ZrN (Fm-3m), free-standing 0.92 nm thick (100) film, 4 atomic layers
functional: r²SCAN
remark: not checked against measurements
energy per atom relative to the bulk crystal at 0 K: 0.265 eV atom⁻¹
effective surface energy γ_eff at 0 K (excess energy per nominal area): 1.61 J/m2

TiSi (Pnma), free-standing 0.76 nm diameter [100] nanowire, 20 atoms per repeat, as Ti10Si10
functional: PBEsol on rescaled r2SCAN geometries
remark: not checked against measurements
energy per atom relative to the bulk crystal at 0 K: 1.161 eV atom⁻¹
effective surface energy γ_eff at 0 K (excess energy per nominal area): 2.42 J/m2

NiAl (Pm-3m, #221), free-standing [111] nanowire (d = 0.65 nm), Al7Ni7 per period, 14 atoms in total
functional: r²SCAN
remark: not checked against measurements
energy per atom relative to the bulk crystal at 0 K: 1.000 eV atom⁻¹
effective surface energy γ_eff at 0 K (excess energy per nominal area): 2.22 J/m2

Al (Fm-3m, #225), free-standing [110] nanowire (d = 0.46 nm), 3-atom repeat unit
functional: RPBE on rescaled r2SCAN geometries
remark: not checked against measurements
energy per atom relative to the bulk crystal at 0 K: 0.993 eV atom⁻¹
effective surface energy γ_eff at 0 K (excess energy per nominal area): 1.12 J/m2